Compound, Space group, System, Method, Remark, Result
reaction Si2H6* → 2 SiH3* on Ni-terminated δ-Ni2Si(100) (axes b < a < c) precovered with 2.9 PF3 per nm², -, supercell area of 1.05 nm², rev-vdW-DF2, "this method missed its lab check on clean surfaces' barriers; the layer rearranges into a higher form than its reference, and a lower one may exist; it may split as it lands; the barrier may be too high, as the path starts above the reactants' lowest state; the saddle has no imaginary mode on a rigid slab; the barrier may be too low, as DFT didn't follow the whole path; an earlier saddle may be higher", activation barrier from the adsorbed reactant 0.88 eV
"La-substituted Pbca ZrO2 (antipolar orthorhombic), La/(all cations) = 12.5%, compensating O vacancy site fraction = 3.12%", -, "polar-phase (001) in-plane lattice, ε∥ = 0%, this phase in its lowest-energy epitaxial orientation, single quasirandom Zr28La4O62 supercell", HSE06 on r²SCAN+rVV10 geometries, not checked against measurements; the polar phase is strongly distorted, energy relative to the polar Pca21 film 6.8 meV per formula unit
hydroxylated α-cristobalite SiO2(101) with 4.9 single silanols per nm², -, "reaction O-TaCl4* + AlEt3 → O-TaEtCl3* + AlEt2Cl (ligand swap with a co-reactant; following O-H* + TaCl5 → O-TaCl4* + HCl; the grafted Ta is bonded to one O and one OH of the surface), 1.63 nm² supercell", r²SCAN+rVV10, -, Bader charge of the reacting Ta atom at the transition state 2.67 e; Bader charge of the reacting Cl atom at the transition state -0.75 e; Bader charge of the reacting Al atom at the transition state 2.36 e; Bader charge of the reacting C atom at the transition state -0.58 e
"Zn-site-doped InGaZnO4 (R3m, Ta/(Ta + Zn) = 6.25 at.%, N_Ta = 7.7×10²⁰ cm⁻³)", -, "Ga/Zn layer-ordered crystal, periodic neutral dopants on Cs sites, pristine r2SCAN cell, no SOC", DFT (r2SCAN), the same calculation in HSE06 missed its lab check, calculated change in the band gap (undoped host with as many electrons in jellium) 0.001 eV; rise of the absorption edge (undoped host with as many electrons in jellium) 1.764 eV; optical effective mass (undoped host with as many electrons in jellium) 0.604 m_e; unscreened plasma energy (undoped host with as many electrons in jellium) 2.29 eV
"Al–Sc co-doped polar o-phase HfO2 (Pca2_1) with Al on 3.12% and Sc on 3.12% of cation sites, compensated by vacancies on 1.56% of O sites", -, "stress-free, one Hf30AlScO63 SQS, monodomain, 1 = long axis, 3 = polarization direction with fluorite as the nonpolar reference", hybrid DFT (HSE06), not checked against measurements, piezoelectric constant e33 -1.43 C/m²; piezoelectric constant e31 -1.65 C/m²; piezoelectric constant e32 -1.28 C/m²; piezoelectric constant e15 -0.22 C/m²; piezoelectric constant e24 0.52 C/m²
bare rutile TiO2(110), -, "ordered monolayer of the sulfonic acid C8H18O3S (R-SO3H → RSO3* + H*, R = octyl, H* on a surface anion)", r²SCAN+rVV10 on rev-vdW-DF2 geometries, "this kind of calculation missed its lab check; sensitive to the slab's thickness; at one density or more, not every molecule is bonded to the surface; at one density or more, protons moved, so the layer isn't quite the equation's product", "packing density with the lowest energy per molecule (out of 2.61, 3.49 and 5.23) 2.61 molecules/nm²"
4H-silicon carbide, P6_3mc, "pair made of N on the C site and Cl on the C site, 4H polytype, charge -1, spin 1/2, on the hexagonal site of C and the hexagonal site of C, about C1 symmetry, nucleus: Cl with 2 Si at 2.14 to 2.43 Å, part of the defect, 2.43 Å from the atom with the most spin", DD-PBE0 on HSE06 geometries, -, quadrupole coupling eQVzz/h of ³⁵Cl -22.8 MHz; net spin on the atom (in its Voronoi cell) 0.020 electrons
(111) face of bare gold, -, "ordered monolayer of the phosphonic acid C11H25O4P (R-PO(OH)2 → RPO3H* + ½ H2, R = 11-hydroxyundecyl), molecules packed at 3.43 per nm², 1 to a cell", BEEF-vdW on rev-vdW-DF2 geometries, this kind of calculation missed its lab check; such changes were mostly too negative; without the herringbone reconstruction, change in work function on coating 0.32 eV
Ir(111) with one fcc-bound O atom per four top-layer Ir atoms (2×2 periodicity), -, "O atom (in C4CrO4; bonded to C, and to Ir of the surface) of reacted Cr(CO)6 (split into C4CrO4 (on Ir), CO2 (with O from the slab, with no bond to the surface) and CO (on Ir)), 0.98 nm⁻² coverage", PBEsol ΔSCF on r²SCAN+rVV10 geometries, not checked against measurements; other products may be lower, "core-level O 1s binding-energy shift (relative to O bonded to C in gaseous Cr(CO)6, after adding the adsorbate-free surface's work function) -2.65 eV"
gas-phase dissociative electron attachment e⁻ + TaCl3(OEt) → TaCl2(OEt) + Cl⁻, -, -, CCSD(T)//ωB97X-D3(BJ), not checked against measurements, thermochemical threshold energy at 0 K 0.61 eV
an extra Co atom in densified amorphous SiO2, -, mean over cells' lowest sites, HSE06 on r²SCAN geometries, not checked against measurements; the glass is a bond-switching model; charge or spin leaves the guest in some cells; an electronic state is unsure; inside a band, transition level above valence band (+3/+2) -0.77 eV
wurtzite aluminum nitride, -, "Co on the Al site, 1 × 10^20 defects per cm^3, each with charge +1 and 5 unpaired electrons, no phonon scattering by free carriers", HSE06 (partly with r²SCAN force constants) + T-matrix and Boltzmann transport, the same calculation in r2SCAN missed its lab check on dopants that give free carriers; the defect's scattering is probably a little low; leaves out scattering by the defect's spin or reorientation, lattice thermal conductivity at 300 K (perpendicular to c) 194 W/(m K); lattice thermal conductivity at 300 K (along c) 186 W/(m K)
polar orthorhombic Hf0.75Zr0.25O2 (space group 29) with a cation-site Ti fraction of 3.12%, -, "zero external stress, single Hf23Zr8TiO64 SQS cell, lowest-lying free (unconstrained) switching path found, 32-f.u. cell", DFT (LDA), not checked against measurements, switching barrier 55.5 meV per formula unit
cubic gallium arsenide, -, "W on the Ga site, charge +1, spin 1, about Td symmetry, nucleus: As with 4 Ga at 2.45 to 2.46 Å, 4.72 Å from the atom with the most spin, mean of 12 alike", DD-PBE0 on HSE06 geometries, the isotropic part lacks core polarization, isotropic ⁷⁵As hyperfine coupling a 2.31 MHz; axial ⁷⁵As hyperfine coupling b (A∥ = a + 2b) 0.42 MHz
O interstitial near the amorphous Hf0.5Zr0.5O2/amorphous SiO2 interface, -, "on the a-Hf0.5Zr0.5O2 side, 5.8 Å from interface 2, bonds: 2 O at charge +2, 1 Hf and 2 Zr at charge -2", hybrid DFT (HSE06), one site in one model; its depth differs with its charge, "net spin moment (charge state +2) 0.00 μB; length of the O atom's shortest bond, to O (charge state +2) 1.386 Å; intrinsic atomic orbital (IAO) charge of the O atom (charge state +2) -0.01 e"
"IrH(PF3)4 + NH2 → Ir(PF3)4 + NH3 (abstraction, gas phase)", -, -, transition-state theory with Eckart tunneling on PBE0-D3(BJ)//ωB97X-D3(BJ), "not checked against measurements; overstated, as the saddle lies below the reactants; strong spin-orbit coupling is left out", "log10 of the rate constant in cm³ molecule⁻¹ s⁻¹ (100 °C, high-pressure limit) -11.8; log10 of the rate constant in cm³ molecule⁻¹ s⁻¹ (200 °C, high-pressure limit) -12.2; log10 of the rate constant in cm³ molecule⁻¹ s⁻¹ (300 °C, high-pressure limit) -12.3; log10 of the rate constant in cm³ molecule⁻¹ s⁻¹ (400 °C, high-pressure limit) -12.4"
gas-phase dissociative ionization e⁻ + Zr(SiH3)(NMe2)3 → Zr(NMe2)3⁺ + SiH3 + 2 e⁻, -, -, r²SCAN-D4//ωB97X-D3(BJ), not checked against measurements, thermochemical threshold energy at 0 K 7.84 eV
Ni(CO)4/Al(CH3)3/H2 thermal ALD of NiAl (dosed in that order) on Al/Ni-terminated NiAl(110), -, "doses: 10 Pa for 2 s then 100 Pa for 10 s then 100 Pa for 10 s, with 5 s purges", a mean-field microkinetic model on optB88-vdW//rev-vdW-DF2 (worse than guessing on published processes), "this model missed its lab check; growth from the precursor alone may be false; the model has no sink for the precursor's carbon, so any that stays limits growth; unlimited, CVD-like growth from an endless supply of gas, off the film's composition, with solid C favoured", net Al growth per cycle (400 °C) 42 atoms/nm²; net Ni growth per cycle (400 °C) 160000 atoms/nm²
N on Si's site with added H near the interface of HfO2 on Si(001), -, "2.1 Å into the Si from interface 1, the upper (001) face of Si against HfO2", HISS, one site in one model; a metastable level in HSE06; its depth differs with its charge; the same calculation in HSE06 missed its lab check, transition level above valence band of Si (+2/+1) 1.02 eV
reaction Rh(cyclo[CCHCHCHCH])* → Rh* + cyclo[CCHCHCHCH]* on Si-terminated MnP-type RhSi(011) (axes b < a < c) precovered with 15.2 Si per nm², -, supercell area of 1.58 nm², rev-vdW-DF2, this method missed its lab check on clean surfaces' barriers; the saddle has no imaginary mode on a rigid slab; the surface itself rearranges, "reverse activation barrier from the separately adsorbed products 0.77 eV; energy of the transition state less that on the clean surface, both relative to the gas -1.37 eV"
alpha-aluminum oxide, -, "pair made of Ge on the Al site and Ca on the Al site, charge -1, spin 1/2, about C3 symmetry, nucleus: Ca with 6 O at 2.07 to 2.29 Å, part of the defect, 2.88 Å from the atom with the most spin", r²SCAN on HSE06 geometries, this charge is never the stable one, quadrupole coupling eQVzz/h of ⁴³Ca -5.15 MHz; net spin on the atom (in its Voronoi cell) -0.001 electrons
V_O with added N near the a-HfO2/a-InGaZn4O7 interface, -, distance from interface 1 into the amorphous InGaZn4O7: 2.7 Å, DFT (r2SCAN), one site in one model; includes a wider rearrangement of the stack; a lower state of another sort isn't counted; a lower structure may be missing; the passivant doesn't stay bonded at the defect; an unsure charge correction; its depth differs with its charge; not checked against measurements, "passivation reaction energy (negative if exothermic) exchanging atoms with N2 molecules (Fermi level at mid-gap of amorphous InGaZn4O7) 0.74 eV; passivation reaction energy (negative if exothermic) from NH3, releasing 3/2 H2 (Fermi level at mid-gap of amorphous InGaZn4O7) 1.73 eV"
diamond-cubic germanium, -, "pair made of a substitutional Si dopant and a substitutional Sb dopant, at the measured lattice, charge +1, atom: Sb with 1 Si at 2.58 Å and 3 Ge at 2.63 Å, part of the defect", r²SCAN ΔSCF, "such values missed their lab check, which had only other elements; one k-point can split like atoms by about 0.3 eV", core-level Sb 3d binding-energy shift (relative to Sb on Ge's site at charge +1) 0.04 eV; initial-state part of the Sb 3d shift (relative to Sb on Ge's site at charge +1) 0.02 eV; final-state (screening) part of the Sb 3d shift (relative to Sb on Ge's site at charge +1) 0.02 eV
initially unpassivated HfN(100) with fluorine adsorbed to an areal density of 14.7 atoms/nm², -, 0.81 nm² supercell, r²SCAN+rVV10, "a rebuilt layer, which a real surface needn't reach; from a provisional projection; r2SCAN+rVV10's magnetism here may be an artefact", mean ICOHP of the intact back bonds to N before the modification (surface Hf bonded to 1 F of the added atoms) -4.08 eV; mean ICOHP of the intact back bonds to N after the modification (surface Hf bonded to 1 F of the added atoms) -4.13 eV
"bare, unpassivated (001) surface of the C54 polymorph of TiSi2", -, "N atom (bonded to H, and to 2 Si and 2 Ti of the surface) of intact adsorbed NH, 0.64 nm⁻² coverage", r²SCAN on r²SCAN+rVV10 geometries, "the thin slab distorts; the surface is metastable, as it has a lower form", "Bader charge of N (ground state) -2.00 e; Bader charge of N (with the core hole, counting its charge) -1.65 e; adsorbate's gain of Bader electrons with the core hole (which overstates the charge transfer) 0.44"
the reaction Pt(CH2CHCH)* → Pt* + CH2CHCH* on Pt(111), -, -, rev-vdW-DF2, this method missed its lab check, activation barrier from the adsorbed reactant 0.66 eV
amorphous 3:1:1 indium-gallium-zinc oxide, -, "In atom (bonded to 5 O; 4.00 Å from the defect) at an O vacancy (charge 0; the missing O was bonded to 2 In and 2 Zn; nearest metals Zn at 1.5 Å, In at 1.9 Å, In at 2.3 Å, Zn at 2.3 Å and Zn at 3.5 Å)", HSE06 on r²SCAN geometries, "such values missed their lab check, which had only other elements; a learned potential made the glass; it may ionize in a larger cell", quadrupole coupling C_Q of ¹¹⁵In 204 MHz
"zinc-blende ZnS(110), with one H2S for each top Zn, a third of them split into SH and H", -, "band of the S-H stretch of hydrogen-bonded SH2 bonded to Zn (the higher in wavenumber of 2 such; one mode per cell), 1.2 nm² cell", DFT (PBEsol), -, harmonic wavenumber 2075 cm-1
palladium silicide (Pd2Si), P-62m, "V_{Pd} migration, diffusion of a constituent element", optB86b-vdW on r²SCAN geometries, not checked against measurements; a lower resting form in this method isn't counted; activation energies built on it missed their lab check, migration barrier (in all three dimensions) 1.02 eV
CH3Br adsorbed on Al-terminated D023-ZrAl3(110), -, -, detailed balance with unit sticking on rev-vdW-DF2, this method missed its lab check on binding energies, log10 of the desorption rate constant in s⁻¹ (200 °C) 10.7; log10 of the desorption rate constant in s⁻¹ (300 °C) 11.3; log10 of the desorption rate constant in s⁻¹ (400 °C) 11.7
amorphous oxide of In and Zn in the atomic ratio 1:2, -, "O atom (bonded to 3 In and 1 Zn; 3.57 Å from the defect) at interstitial H (charge +1; as a hydroxyl; nearest metals Zn at 2.3 Å, Zn at 2.5 Å, In at 2.7 Å, In at 2.7 Å and In at 2.7 Å)", HSE06 on r²SCAN geometries, "such values missed their lab check; a learned potential made the glass; the sign means little, as η is near 1", quadrupole coupling C_Q of ¹⁷O -1.84 MHz
bare RuAl(110), -, "ordered monolayer of the carboxylic acid C5H10O2 (R-COOH → RCOO* + ½ H2, R = butyl), 3.19 molecules per nm², 2 per cell", r²SCAN+rVV10 on rev-vdW-DF2 geometries, this kind of calculation missed its lab check; r2SCAN+rVV10's magnetism here may be an artefact; such changes were mostly too negative, change in work function on coating -1.20 eV